Computed values

[HSE06] trigonal CaMg2S3 [No. 164], (10-10)-oriented surface, 9.8 Å thick film: surface energy = 1.31 J/m2
[PET-OMAD-S (machine-learned potential)] tetragonal BaCuSi [No. 129], (100)-oriented surface, 8.3 Å thick film: surface energy = 0.64 J/m2
[MACE-MPA-0 (machine-learned potential)] orthorhombic CoNi2Te2 [No. 72], (010)-oriented surface, 10.4 Å thick film: surface energy = 0.15 J/m2
[r²SCAN+D3(BJ)] rhombohedral Cd4HgSe2Te3 [No. 160], (010)-oriented surface, 9.0 Å thick film (remark: doubtful: it includes the strain energy of another functional's geometry): surface energy = 0.35 J/m2
[HSE06] orthorhombic RuCo4Ni [No. 38], (010)-oriented surface, 5.0 Å thick film (remark: doubtful: it includes the strain energy of another functional's geometry): surface energy = 1.79 J/m2
[LDA] monoclinic RbCl2F [No. 8], (010)-oriented surface, 6.9 Å thick film (remark: doubtful: it includes the strain energy of another functional's geometry): surface energy = 0.18 J/m2
[HISS+SOC] tetragonal HfTiMoNi [No. 99], (110)-oriented surface, 6.7 Å thick film (remark: doubtful: it includes the strain energy of another functional's geometry): surface energy = 2.30 J/m2
[HSE06] tetragonal MnAg3S4 [No. 121], (100)-oriented surface, 8.4 Å thick film (remark: doubtful: it includes the strain energy of another functional's geometry): surface energy = 0.30 J/m2
[HISS] NiSe2 [I41/amd], (001) surface, 9.7 Å film (remark: doubtful: it includes the strain energy of another functional's geometry): surface energy = 0.36 J/m2
[LDA] orthorhombic nickel bismuthide [No. 63], (100)-oriented surface, 3.7 Å thick film (remark: doubtful: it includes the strain energy of another functional's geometry): surface energy = 0.73 J/m2
[PBEsol] orthorhombic SrPtAuAl5 [No. 44], (100)-oriented surface, 4.1 Å thick film: surface energy = 1.26 J/m2
[HISS] monoclinic HfNb3C2N2 [No. 8], (010)-oriented surface, 6.1 Å thick film (remark: doubtful: it includes the strain energy of another functional's geometry): surface energy = 3.06 J/m2